Calculated properties

With HSE06@PBE, we obtain for a free-standing 2D crystal of HfZrN2Cl2 a conduction band minimum below the vacuum level of 3.9 eV.
With DFT-PBEsol, we obtain for GeSiO4 [P21/c, #14] (-0.5% strain applied along the [010] axis) a unit-cell parameter a of 5.130 Å, a lattice parameter b of 4.301 Å, a unit cell dimension c of 5.129 Å, a density of 5.297 g/cc, an average distance from each atom to its closest neighbor of 1.787 Å and a shortest Ge–neighbor distance in the first coordination shell of 1.863 Å.